{"formula": "HfTiSe2Te2", "sg": "No. 156", "xc": "PBE+D3(BJ)", "remark": "doubtful", "electronic DOS in a window of about ±0.4 eV centered on the Fermi energy [states/eV per atom]": 0.343}
{"formula": "IrAgSi2", "sg": "No. 31", "xc": "DFT (r2SCAN)", "electronic DOS in a window of about ±0.4 eV centered on the Fermi energy [states/eV per atom]": 0.330}
{"formula": "pyrite-type palladium diselenide", "xc": "DFT (r2SCAN)", "electronic DOS in a window of about ±0.4 eV centered on the Fermi energy [states/eV per atom]": 0.568}
{"formula": "In2NAs", "sg": "No. 160", "xc": "DFT-PBE", "electronic DOS in a window of about ±0.4 eV centered on the Fermi energy [states/eV per atom]": 0.193}